BaSrHfTaO6 [F-43m] / DFT-PBE / mean density of states in a window of roughly ±0.4 eV centred on EF 0.193 states/eV per atom
1T-TaSe2 [P-3m1], P substituting for Se, under -2.25% of biaxial strain in the (0001) plane, 12.5% P / PBE+D3(BJ) / mean density of states in a window of roughly ±0.4 eV centred on EF 0.442 states/eV per atom
WSiC2 [P3m1, no. 156], Al-for-Si substitution (site 2 of 2), 1 of 8 replaced / DFT (LDA) / mean density of states in a window of roughly ±0.4 eV centred on EF 0.360 states/eV per atom
CaF2-type nickel disilicide / DFT-PBE / mean density of states in a window of roughly ±0.4 eV centred on EF 0.280 states/eV per atom
Si2GeSn [P3m1, no. 156] / DFT-PBE / mean density of states in a window of roughly ±0.4 eV centred on EF 0.094 states/eV per atom
Hf4AuZn [C2/m] / PW91 / mean density of states in a window of roughly ±0.4 eV centred on EF 0.611 states/eV per atom
Zr2AlAsTe2 [P-4m2] / PBE+D3(BJ) / mean density of states in a window of roughly ±0.4 eV centred on EF 0.263 states/eV per atom / GH 61.62 GPa / modulus of elasticity (Hill average) 152.1 GPa / stiffness matrix element C11 165.0 GPa / stiffness matrix element C12 68.63 GPa / stiffness matrix element C13 72.99 GPa
Pt4Bi3Sb5 [R3] / DFT-r2SCAN / mean density of states in a window of roughly ±0.4 eV centred on EF 0.216 states/eV per atom / ΔE_mix vs. Pa-3 PtBi2 and Pa-3 PtSb2 10.40 meV/atom